{"formula": "quartz-type GeO₂", "case": "silicon-yttrium pair (Si_{Ge}–Y_{Ge}), charge -1, C1 symmetry", "xc": "r²SCAN", "remark": "the structure may be metastable in r2SCAN", "interatomic distance d_Si–O from the defect Si, averaged over 3 adjacent O atoms [Å]": 1.623, "total spin moment m_spin [μB]": 0}
{"formula": "amorphous mixed oxide of indium, gallium and zinc in the atomic proportions 2:1:3", "case": "Zn atom (neighbours O at 1.98, 2.02, 2.05 and 2.36 Å; H at 1.72 Å; nearest metal Zn at 2.93 Å; 1.72 Å from the defect) at two interstitial H from a split H2 (charge 0; as one H on metal and a hydroxyl; the metals nearest to either H are Zn at 1.7 Å, Zn at 1.8 Å, Zn at 2.2 Å, In at 2.6 Å and In at 2.8 Å)", "xc": "LAK on r²SCAN geometries", "remark": "such values missed their lab check; a learned potential made the glass", "C_Q(⁶⁷Zn) [MHz]": -7.4, "electric field gradient asymmetry parameter": 0.45}
{"formula": "amorphous mixed oxide of indium, gallium and zinc in the atomic proportions 3:2:1", "case": "In atom (bonded to 4 O; to 6 O without the defect; 2.04 Å from the defect) at an O vacancy (charge 0; the missing O was bonded to 2 In and 2 Ga; nearest metals Ga at 1.7 Å, Ga at 1.8 Å, In at 2.0 Å, In at 2.4 Å and In at 3.5 Å)", "xc": "HSE06 on r²SCAN geometries", "remark": "such values missed their lab check, which had only other elements; a learned potential made the glass; includes a lasting rearrangement of the glass; the sign means little, as η is near 1", "¹¹⁵In C_Q [MHz]": -323}
{"formula": "amorphous gallium zinc oxide with an atomic Ga:Zn ratio of 1:1", "case": "O atom (bonded to 2 Ga and 2 Zn; 2.65 Å from the defect) at interstitial H (charge +1; as a hydroxyl; nearest metals Ga at 2.4 Å, Zn at 2.6 Å, Zn at 2.6 Å, Ga at 2.6 Å and Zn at 2.7 Å)", "xc": "LAK on r²SCAN geometries", "remark": "such values missed their lab check; a learned potential made the glass; the sign means little, as η is near 1", "C_Q(¹⁷O) [MHz]": 3.09}